Simulation summary

tetragonal zirconia (100), 9.0 Å film by DFT-PBEsol → average nearest-neighbor distance 2.053 Å, vertical distance between the film's topmost and bottommost nuclei 7.304 Å, shortest interatomic distance d_min 2.012 Å
IrPdSi₂ (Pmn2₁) by RPBE (remark: doubtful: it includes the strain energy of another functional's geometry) → formation energy -0.57 eV per atom
TiGeSi (Imm2), (010) surface, 8.7 Å film by vdW-DF-C09 → electronic DOS in a window of about ±0.2 eV centered on the Fermi energy 0.438 states/eV per atom
cubic lutetium dihydride, neutral lutetium vacancy defect, 24-atom cell, H-rich by DFT-PBE (remark: doubtful: it includes the strain energy of another functional's geometry) → formation energy 1.03 eV
ZrTi₂N₃ (I4/mmm), hafnium atom occupying a zirconium lattice site, 1 in 5 by DFT-PBEsol → electronic DOS in a window of about ±0.4 eV centered on the Fermi energy 0.394 states/eV per atom
Ga₂NAs (Pmn2₁) by DFT (r2SCAN) → a 3.591 Å, b-axis lattice constant 7.314 Å, c-axis length 4.969 Å, mass per unit volume 5.811 g/cm³, average nearest-neighbor distance 2.072 Å, shortest interatomic distance d_min 1.966 Å
Cd₂ZnS₂Se (010) (Imm2), 12.2 Å film by HSE06@PBE → calculated bandgap energy 2.39 eV
InGaAl2Sb4 (P1), Cd substituting for In, 1 in 4 by MACE-MPA-0 (machine-learned potential) → substitution energy E_sub 0.19 eV
Li₂IrIn (F4̄3m), neutral iridium vacancy defect, 32-atom cell, from the pure elements by LAK (remark: doubtful: it includes the strain energy of another functional's geometry) → formation energy 0.51 eV
In3AsSb2 (I-4m2), (100) surface, 4.5 Å film by DFT-PBEsol → calculated bandgap energy 0.86 eV
Ni₃Sn₂Sb₂ (C2/m) by DFT-PBE → V/N 18.6 Å^3/atom
ordered Sc₀.₆In₀.₄N (100) (C2/m), 9.2 Å film by DFT-PBEsol → vacuum work function 5.17 eV
Na₄MgTe₂BrCl (I4mm) by DFT-PBE (remark: doubtful) → direction-averaged optical dielectric constant 4.784
Mo2STe3 (P3m1), neutral Te vacancy (site 1 of 3), 24-atom cell, from the pure elements by r2SCAN+rVV10 (remark: doubtful: it includes the strain energy of another functional's geometry) → formation energy 2.80 eV
Co3Al8 (C2/m), (100) surface, 12.1 Å film by DFT (LDA) → surface energy 1.12 J/m2
NbWMo₂S₈ (Cm) by PBE+D3(BJ) (remark: doubtful) → electronic DOS in a window of about ±0.4 eV centered on the Fermi energy 0.239 states/eV per atom